Na<sub>2</sub>In<sub>2</sub>SiS<sub>6</sub> (space group Cc) by r2SCAN+rVV10 => energy of formation -1.02 eV/atom